Ga4 Rh5 Ti1(101) surface [No. 123], 11.5 Å thick; r²SCAN; specific surface energy 2.15 J m⁻²
Cu1 F5 Fr2 [No. 123]; PBEsol (remark: doubtful); bulk modulus B 24 GPa
Ge3 Mg4 Sn1 Sr2 [No. 115], V$_{\mathrm{Mg}}^{0}$ (site 2 of 3), 30-atom simulation cell, with respect to the elemental phases; rev-vdW-DF2 (remark: doubtful: it includes the strain energy of another functional's geometry); defect formation enthalpy ΔH$_f$ 1.85 eV
Ca1 F2 [No. 225], Ru$_{\mathrm{Ca}}$, substitution level 1/8; HSE06 (remark: doubtful: the cell's symmetry or starting geometry may have kept it from a lower structure); computed occupied-unoccupied gap 2.101 eV
Mg1 Rh1 Zr1(100) surface [No. 62], 11.1 Å thick; LDA (remark: doubtful: it includes the strain energy of another functional's geometry); specific surface energy 2.10 J m⁻²
MgCd2Hg2Te5 [Imm2]; PBEsol; atomic volume 34.1 Å^3/atom
Pb1 Se2 Sn1 [No. 160]; r²SCAN+rVV10; cell parameter a 4.174 angstrom; lattice parameter c 22.92 angstrom; density ρ 6.968 g/cm3; mean NN distance 2.885 angstrom; mean interlayer spacing ⟨d⟩ 7.641 angstrom
As1 I1 Ra2 [No. 166]; r²SCAN; atomic volume 46.2 Å^3/atom
IrCo4Ni3 [P3m1]; PBEsol; S-wave velocity of the polycrystalline material 3.216 km s⁻¹; Debye temperature (elastic) 479.4 K
Ag1 Au1 Mn1(110) surface [No. 107], 11.7 Å thick; HSE06 (remark: doubtful); spin polarisation of the electronic states near the Fermi level -18.33 %
Mn5Si3-type Y$_5$Si$_3$, Cd$_{\mathrm{Si}}$, substitution level 1/18; r²SCAN; ΔE$_{sub}$ 1.84 eV
Bi1 Br1 Ca1 S2(110) surface [No. 12], 7.7 Å thick; HSE12s; CBM depth below vacuum 3.71 eV